NbTaCs6Po8 (#215) | MS0 | energy relative to the composition-weighted average of Cs3TaPo4 and Cs3NbPo4 in their I-43m forms 0.010 meV per atom